DFT results

transition-state theory on r2SCAN+rVV10 predicts that the reaction O-[C3H9Si]* + Ru(EtCp)2 → O-Ru(EtCp)* + [C3H9Si]EtCp (Ru(EtCp)2 = bis(ethylcyclopentadienyl)ruthenium) at a full inhibitor layer of (dimethylamino)trimethylsilane (bound by SiMe3(NMe2) + H* → SiC3H9* + C2H7N; 3.1 per nm²), less one molecule per cell, on monoclinic HfO2(-111) hydroxylated to 2.3 OH/nm² at terminal sites and 2.3 OH/nm² at bridging sites (1.31 nm² supercell, gas pressure 10 Pa) (remark: not checked against measurements; from a constrained structure, not a true saddle; the final products' energy is unknown; the reference layer relaxed to a lower form; with estimated vibrations) has a log10(r_net / s⁻¹) per site at 150 °C, competing reactions neglected of -47.9, a log10(r_net / s⁻¹) per site at 250 °C, competing reactions neglected of -39.0 and a log10(r_net / s⁻¹) per site at 350 °C, competing reactions neglected of -32.9. transition-state theory on r2SCAN+rVV10 predicts that the reaction Zr(NMe2)4 → C8H23N4Zr* + H* (by C-H scission; Zr(NMe2)4 = tetrakis(dimethylamido)zirconium) at a full inhibitor layer of aniline (bound by aniline → C6H6N* + ½ H2; 2.7 per nm²) on bare W(110) (1.48 nm² cell, gas at 10 Pa) (remark: not checked against measurements; a product has no bond to the surface, and might desorb; an unconfirmed saddle; assumes that the H is carried off; with estimated vibrations) has a log10(r_net / s⁻¹) per site at 150 °C, competing reactions neglected of -7.0, a log10(r_net / s⁻¹) per site at 250 °C, competing reactions neglected of -7.0 and a log10(r_net / s⁻¹) per site at 350 °C, competing reactions neglected of -7.0.